PET-OMAD-S (machine-learned potential) predicts that AgAsO₃ (C2/m) (remark: without LO-TO splitting) has a highest phonon wavenumber at q = 0 (without LO–TO splitting) of 704 cm-1. PBEsol gives ordered Zn₀.₅Cd₀.₅P₂ (Pc) (+3% shear strain between [010] and [001]) (remark: without LO-TO splitting) a highest phonon wavenumber at q = 0 (without LO–TO splitting) of 465 cm-1. HSE06+D3(BJ) gives tungsten sulfide tetrachloride (P1̄) (remark: without LO-TO splitting) a highest phonon wavenumber at q = 0 (without LO–TO splitting) of 593 cm-1. PBEsol predicts that RhRuZrMg (P4mm) (remark: without LO-TO splitting) has a highest phonon wavenumber at q = 0 (without LO–TO splitting) of 332 cm-1.